1. wet-etch step in which aqueous F⁻ breaks the Si-O bond of SiF3-OGe(OH)3 (cluster model for SiGe oxide), explicit solvation by 3 further H2O, 1 mol dm⁻³ etchant, by an associative mechanism: ωB97M-V/C-PCM//B3LYP-D4 (remark: this method missed its lab check) ΔG_TS4 relative to the sum of the isolated reactants (Si-O scission, T = 25 °C) -22.4 kJ/mol, G_rel of the product complex (25 °C, reference: infinitely separated reactants) -37.2 kJ/mol
2. reaction of H3O⁺(aq) with the SiCN model cluster Si(CH3)(NH2)2-NHSiH3 that hydrolyzes the Si–N bond, explicit solvation by 3 further H2O, 1 mol dm⁻³ etchant, by an associative mechanism: ωB97M-V/SMD//B3LYP-D4 (remark: this method missed its lab check) ΔG_TS4 relative to the sum of the isolated reactants (Si-N scission, T = 25 °C) -35.8 kJ/mol, G_rel of the product complex (25 °C, reference: infinitely separated reactants) -102.1 kJ/mol
3. aqueous HO2⁻ etch step that breaks the Zr-O bond of the ZrO2 model cluster Zr(OH)3-OZr(OH)3 but not the etchant's O-O bond, extra explicit waters: 3, etchant: 1 M, path: new group binds to the metal first: ωB97M-V/C-PCM//B3LYP-D4 (remark: this method missed its lab check; includes the metal's uptake of water; the metal may hold too few waters; forms with a further bridge, which can be much lower, were left out) ΔG‡ of TS4 measured from the separated reactants at 25 °C (step with 2 H transfers) -129.5 kJ/mol, Gibbs energy of the fourth intermediate relative to the separated reactants (with the bond whole and a new group other than water on the metal, 25 °C) -185.0 kJ/mol, ΔG of TS5 (Zr–O cleavage) vs. separated reactants at 25 °C -129.2 kJ/mol, G_rel of the product complex (25 °C, reference: infinitely separated reactants) -122.9 kJ/mol
4. H3O⁺-promoted hydrolysis of the Si–N bond of the Si3N4 model cluster Si(NH2)2F-NHSiH3 in water, explicit solvation by 3 further H2O, 1 mol dm⁻³ etchant, by an associative mechanism: ωB97M-V/C-PCM//B3LYP-D4 (remark: this method missed its lab check) ΔG(TS4) vs. separated reactants (Si-O formation, 25 °C) -44.7 kJ/mol, Gibbs free energy of the fourth intermediate (adduct) relative to the separated reactants at 25 °C -54.6 kJ/mol, relative Gibbs free energy of TS5 (3 H transfers, 25 °C, separated reactants = 0) -23.8 kJ/mol, Gibbs energy change from the separated reactants to the fifth intermediate (adduct) at 25 °C -100.4 kJ/mol, ΔG(TS6, Si–N cleavage) vs. separated reactants at 25 °C -74.2 kJ/mol, G_rel of the product complex (25 °C, reference: infinitely separated reactants) -102.7 kJ/mol
5. HF2⁻ attack in water that cleaves the Ge–O bond of Ge(OH)2F-OSiH3 (a molecular model of SiGe oxide), explicit solvation by 3 further H2O, 1 mol dm⁻³ etchant, by an associative mechanism: LC-ωPBE-D3(BJ)/SMD//B3LYP-D4 (remark: this method missed its lab check) ΔG_TS4 relative to the sum of the isolated reactants (Ge-O scission, T = 25 °C) 13.6 kJ/mol, G_rel of the product complex (25 °C, reference: infinitely separated reactants) -7.0 kJ/mol
6. aqueous cleavage of the Si-Si bond of SiH2-SiH2 in the ring SiH2(SiH2)3 (a cluster model of amorphous silicon) by F⁻, explicit solvation by 3 further H2O, 1 mol dm⁻³ etchant, by an associative mechanism: DLPNO-CCSD(T)/CBS//B3LYP-D4 plus ωB97M-V/SMD solvation (remark: this method missed its lab check) ΔG_TS4 relative to the sum of the isolated reactants (H transfer, T = 25 °C) 60.3 kJ/mol, G_rel of the product complex (25 °C, reference: infinitely separated reactants) -68.3 kJ/mol
7. the aqueous cleavage of the Si-N bond of Si(NH2)2F-NHSiH3 (a cluster model of silicon nitride) by H3PO4, 2 further explicit waters, etchant at 1 mol/L, associative path: ωB97M-V/SMD//B3LYP-D4 (remark: this method missed its lab check; in ωB97M-V/SMD it lies below a neighboring minimum, so is no barrier from that side) ΔG_TS4 relative to the sum of the isolated reactants (H transfer, T = 25 °C) -65.0 kJ/mol, G_rel (TS5, H transfer, 25 °C, zero at separated reactants) -63.9 kJ/mol
8. breaking of the Si-O bond in a cluster model of SiO2, Si(OSiH3)F2-OSiH3, on reaction with HF in the aqueous phase, explicit solvation by 4 further H2O, 1 mol dm⁻³ etchant, by an associative mechanism: ωB97M-V/C-PCM//B3LYP-D4 (remark: this method missed its lab check) ΔG_TS4 relative to the sum of the isolated reactants (Si-O scission, T = 25 °C) 44.6 kJ/mol, G_rel of the product complex (25 °C, reference: infinitely separated reactants) 42.2 kJ/mol
9. the aqueous cleavage of the Si-O bond of SiF3-OSiH3 (a cluster model of SiO2) by H2PO4⁻, 3 further explicit waters, etchant at 1 mol/L, associative path: ωB97M-V/SMD//B3LYP-D4 (remark: this method missed its lab check; in ωB97M-V/SMD it lies below a neighboring minimum, so is no barrier from that side) ΔG_TS4 relative to the sum of the isolated reactants (H transfer, T = 25 °C) -0.4 kJ/mol
10. aqueous cleavage of the Si-N bond of Si(NH2)2(OH)-NHSiH3 (a cluster model of silicon nitride) by NH2OH (by its O), explicit solvation by 3 further H2O, 1 mol dm⁻³ etchant, by an associative mechanism: ωB97M-V/C-PCM//B3LYP-D4 (remark: this method missed its lab check) ΔG_TS4 relative to the sum of the isolated reactants (Si-N scission, T = 25 °C) 52.7 kJ/mol, G_rel of the product complex (25 °C, reference: infinitely separated reactants) -13.9 kJ/mol
11. the aqueous cleavage of the Si-Si bond of SiH2(OH)-Si(SiH3)2GeH3 (a cluster model of SiGe) by HF2⁻, 3 further explicit waters, etchant at 1 mol/L, associative path: PBE0-D3(BJ)/SMD//B3LYP-D4 (remark: this method missed its lab check) ΔG_TS4 relative to the sum of the isolated reactants (H transfer, T = 25 °C) 35.9 kJ/mol, G_rel of the product complex (25 °C, reference: infinitely separated reactants) -62.8 kJ/mol
12. the aqueous cleavage of the Si-N bond of Si(NH2)3-NHSi(NH2)3 (a cluster model of silicon nitride) by HF2⁻, 3 further explicit waters, etchant at 1 mol/L, associative path: LC-ωPBE-D3(BJ)/SMD//B3LYP-D4 (remark: this method missed its lab check) ΔG_TS4 relative to the sum of the isolated reactants (Si-N scission, T = 25 °C) 14.8 kJ/mol, G_rel of the product complex (25 °C, reference: infinitely separated reactants) -46.6 kJ/mol
13. aqueous Si(NHSiH3)2(OH)-OSiH3 + HF + H3O⁺ reaction (Si–O cleavage, silicon oxynitride cluster model), 1 M pre-complexed etchant, +3 explicit H2O, associative route: LC-ωPBE-D3(BJ)/SMD//B3LYP-D4 (remark: this method missed its lab check; in ωB97M-V/SMD it lies below a neighboring minimum, so is no barrier from that side) ΔG‡ of TS4 measured from the separated reactants at 25 °C (step with 2 H transfers) -9.9 kJ/mol
14. H3O⁺-promoted hydrolysis of the Si–N bond of the Si3N4 model cluster SiF3-N(SiH3)2 in water, explicit solvation by 3 further H2O, 1 mol dm⁻³ etchant, by an associative mechanism: ωB97M-V/SMD//B3LYP-D4 (remark: this method missed its lab check) ΔG_TS4 relative to the sum of the isolated reactants (Si-N scission, T = 25 °C) 38.5 kJ/mol, G_rel of the product complex (25 °C, reference: infinitely separated reactants) 6.6 kJ/mol
15. aqueous cleavage of the Si-F bond of SiF3-F by HO2⁻ (keeping its O-O bond), explicit solvation by 3 further H2O, 1 mol dm⁻³ etchant, by an associative mechanism: r²SCAN-D4/SMD//B3LYP-D4 (remark: this method missed its lab check) Gibbs energy of the fourth transition state relative to the separated reactants (Si-F breaks and 3 H transfers, 25 °C) -36.9 kJ/mol, G_rel of the product complex (25 °C, reference: infinitely separated reactants) -60.2 kJ/mol
16. aqueous-phase germanium–silicon bond oxidation of Ge(SiH3)(OH)2-SiH3 (a model cluster for SiGe) with H2O2 as the oxidant and F⁻ present, 3 extra explicit H2O, preassociated etchant at 1 mol/L, multistep oxidation: PBE0-D3(BJ)/SMD//B3LYP-D4 (remark: this method missed its lab check) Gibbs energy of the fourth transition state relative to the separated reactants (Ge-O forms, O-O breaks and 2 H transfers, 25 °C) 67.1 kJ/mol, G_rel of the product complex (25 °C, reference: infinitely separated reactants) -435.7 kJ/mol
17. the aqueous cleavage of the Ge-N bond of Ge(OH)3-NHGe(OH)3 (a cluster model of the oxidised surface of a nitride of Ge) by OH⁻, 3 further explicit waters, etchant at 1 mol/L, associative path: LC-ωPBE-D3(BJ)/SMD//B3LYP-D4 (remark: this method missed its lab check; in ωB97M-V/SMD it lies below a neighboring minimum, so is no barrier from that side) ΔG_TS4 relative to the sum of the isolated reactants (Ge-N scission, T = 25 °C) 5.5 kJ/mol
18. the aqueous cleavage of the Si-O bond of SiF3-OSiH3 (a cluster model of SiO2) by F⁻ with NH4⁺, 3 further explicit waters, etchant at 1 mol/L, its parts already together, associative path: PBE0-D3(BJ)/SMD//B3LYP-D4 (remark: this method missed its lab check) ΔG_TS4 relative to the sum of the isolated reactants (Si-O scission, T = 25 °C) 6.4 kJ/mol, G_rel of the product complex (25 °C, reference: infinitely separated reactants) -15.7 kJ/mol
19. the aqueous cleavage of the Si-N bond of Si(NH2)2(OH)-NHSiH3 (a cluster model of silicon nitride) by H2SO4, 3 further explicit waters, etchant at 1 mol/L, its parts already together, associative path: LC-ωPBE-D3(BJ)/SMD//B3LYP-D4 (remark: this method missed its lab check; in ωB97M-V/SMD it lies below a neighboring minimum, so is no barrier from that side) ΔG_TS4 relative to the sum of the isolated reactants (H transfer, T = 25 °C) -81.3 kJ/mol
20. Si–O bond cleavage in SiF3-OB(OH)2 (a borosilicate glass cluster model) by HF2⁻ in aqueous solution, explicit solvation by 3 further H2O, 1 mol dm⁻³ etchant, by an associative mechanism: LC-ωPBE-D3(BJ)/SMD//B3LYP-D4 (remark: this method missed its lab check) G_TS4 − ΣG(isolated reactants) at 25 °C (cleavage of the Si–O bond and transfer of H) -9.3 kJ/mol, G_rel of the product complex (25 °C, reference: infinitely separated reactants) -58.8 kJ/mol
21. H2SO4-aided reaction of Si(NHSiH3)2F-NHSiH3 (SiN cluster model) with liquid water to break the Si-N bond, 1 M pre-complexed etchant, +3 explicit H2O, associative route: LC-ωPBE-D3(BJ)/SMD//B3LYP-D4 (remark: this method missed its lab check) ΔG‡ of TS4 measured from the separated reactants at 25 °C (step with 2 H transfers) 14.9 kJ/mol, Gibbs free energy of the fourth intermediate (adduct) relative to the separated reactants at 25 °C -1.1 kJ/mol, Gibbs energy change from the separated reactants to the fifth intermediate (adduct) at 25 °C -6.6 kJ/mol, ΔG of TS5 (Si–O cleavage) vs. separated reactants at 25 °C 20.8 kJ/mol, ΔG(INT6) vs. separated reactants (adduct, 25 °C) 4.9 kJ/mol, Gibbs free energy of intermediate 7 (adduct) relative to the separated reactants at 25 °C -10.8 kJ/mol
22. H3PO4-aided reaction of Si(NH2)3-NHSi(NH2)3 (SiN cluster model) with liquid water to break the Si-N bond, explicit solvation by 3 further H2O, 1 mol dm⁻³ etchant, by an associative mechanism: r²SCAN-D4/SMD//B3LYP-D4 (remark: this method missed its lab check) ΔG_TS4 relative to the sum of the isolated reactants (Si-N scission, T = 25 °C) -56.5 kJ/mol, G_rel of the product complex (25 °C, reference: infinitely separated reactants) -128.4 kJ/mol
23. splitting of Ti(OH)2F-OTi(OH)3 (TiO2 model cluster) at the Ti–O bond by H2O2 (its O–O bond remaining unbroken) under aqueous conditions, extra explicit waters: 3, etchant: 1 M, path: new group binds to the metal first: LC-ωPBE-D3(BJ)/SMD//B3LYP-D4 (remark: this method missed its lab check; includes the metal's uptake of water; the metal may hold too few waters; forms with a further bridge, which can be much lower, were left out) ΔG_TS4 relative to the sum of the isolated reactants (H transfer, T = 25 °C) -8.5 kJ/mol, Gibbs energy of the fourth intermediate relative to the separated reactants (with the bond whole and a new group other than water on the metal, 25 °C) -31.6 kJ/mol, ΔG of TS5 (Ti–O cleavage) vs. separated reactants at 25 °C -2.6 kJ/mol, G_rel of the product complex (25 °C, reference: infinitely separated reactants) -13.1 kJ/mol
24. the aqueous cleavage of the Sb-O bond of Sb(OH)2-OSb(OH)2 (a cluster model of the native oxide of a III-V compound of Sb) by water, 3 further explicit waters, in pure water, associative path: r²SCAN-D4/SMD//B3LYP-D4 (remark: this method missed its lab check; no saddle was found, so a constrained structure stands in for it) ΔG_TS4 relative to the sum of the isolated reactants (Sb-O scission, T = 25 °C) 16.5 kJ/mol